Computed values

With r²SCAN, we obtain for the Ba2LuWO6 (110) surface in Fm-3m (d_slab = 5.9 Å) a mean distance to the nearest neighbour of 2.073 Å, a distance between the film's outermost nuclei of 5.047 Å and a shortest distance between two atoms of 1.785 Å.
Calculations on the Pd2Ni3 (10-11) surface in R-3m (d_slab = 6.8 Å) with r2SCAN+rVV10 yield a density of states within about 0.2 eV of the Fermi level of 1.002 states/eV per atom, a spin polarisation near the Fermi level of -58.48 % and a largest spin moment on one atom of 0.978 μB.
Calculations on Ba5Bi2O2 in C2/m with PBEsol yield a calculated widest gap near the Fermi level of 0.884 eV and a calculated gap between filled and empty levels of 0.884 eV.
With vdW-DF2, we obtain for the MoNiP (110) surface in Pnma (d_slab = 9.2 Å) a work function of 4.83 eV.
With r2SCAN+D3(BJ)-ATM, we obtain for Va(O)^{0} (next to 1 Ga and 1 Ge) in Sr3Ga3Ge2TaO14 in P321 (46-atom supercell, referenced to the pure elements) a formation energy of 4.12 eV.
With WC, we obtain for the K4BeP2 (11-20) surface in R-3m (d_slab = 11.0 Å) an ionization energy of 2.51 eV.
Calculations on In(Bi) in YAuBi2 in P4/mmm (substituted fraction x = 1/16) with BEEF-vdW (remark: doubtful: it includes the strain energy of another functional's geometry) yield a substitution energy of -0.04 eV.
With PBE0, we obtain for CuAgZnGeSe4 in C2 a calculated band gap of 1.40 eV.
Calculations on Au5Ag2Al in Pbam with MGGAC yield a density of states within about 0.4 eV of the Fermi level of 0.238 states/eV per atom.
Calculations on RbLiSnCl6 in P312 with r2SCAN50 yield a calculated band gap of 7.52 eV.
Calculations on Co(Ga) in Sr3Ga3Ge2NbO14 in P321 (substituted fraction x = 1/6) with PBEsol (remark: doubtful: two programs disagree under PBEsol) yield a net spin moment of the cell of 4 μB and a largest spin moment on one atom of 2.760 μB.
With PBEsol, we obtain for Sc5IrIn4 in P4/mmm an elastic Debye temperature of 297.5 K.
Calculations on Au(Pd)^{0} (4-fold site) in La2Pd3AuP4 in P-4m2 (40-atom supercell) with r²SCAN yield a density of states within about 0.4 eV of the Fermi level of 0.326 states/eV per atom.
With r²SCAN, we obtain for the Zr2N2Te (11-20) surface in P6_3/mmc (d_slab = 3.7 Å) a surface energy of 1.02 J/m2.
With r²SCAN, we obtain for Cs2AuBi in Cmcm a volume of 44.7 Å³/atom.
Calculations on Hf(Ti) in TiMoSi in P31m (substituted fraction x = 1/9) with HSE12s yield a density of states within about 0.4 eV of the Fermi level of 0.590 states/eV per atom.
With r²SCAN, we obtain for Hf(Ti) in TiRu2NiAl2 in P4mm (substituted fraction x = 1/4) a lattice constant a of 3.045 Å, a lattice constant c of 8.752 Å, a mean distance from the doped site to its 14 nearest neighbours of 2.806 Å and a change in volume per atom of 1.704 %.
With r²SCAN, we obtain for Ti(Y) in Y2Pt2Pd4B in I4/mmm (doped with 12.5% titanium) a density of states within about 0.4 eV of the Fermi level of 0.470 states/eV per atom.
Calculations on In5Al3As8 in P222 with r²SCAN yield a lattice constant a of 5.936 Å, a lattice constant b of 5.946 Å and a lattice constant c of 11.87 Å.
Calculations on the (100) surface of VPd2NiGe2 in P21/m (18.6 Å film) with HSEsol yield a work function of 4.75 eV.
With PBEsol, we obtain for As(S) (site 4 of 4) in a sheet of WMo4S4Se6 (doped with 25% arsenic) (remark: doubtful) a net spin moment of the cell of 0.203 μB and a largest spin moment on one atom of 0.054 μB.
With r²SCAN, we obtain for Mo substituting for W (site 2 of 2) in W2Ru3Co3 in P-6m2 (1 in 6) a lattice constant a of 5.311 Å, a lattice constant c of 4.186 Å, a mean distance from the doped site to its 12 nearest neighbours of 2.639 Å and a change in volume per atom of -0.089 %.
Calculations on the (010) surface of Rb2AgNbS4 in Fddd (16.9 Å film) with r2SCAN+D3(BJ)-ATM yield a surface energy of 0.33 J/m2.
With rMGGAC, we obtain for B2CS in I-42d an onset of strong absorption (10 per μm) of 4.696 eV, a reflectance at 589 nm of 21.43 %, a refractive index at 589 nm of 2.724, an extinction coefficient at 589 nm of 0.000, a refractive index at 193 nm of 4.088 and an extinction coefficient at 193 nm of 0.813.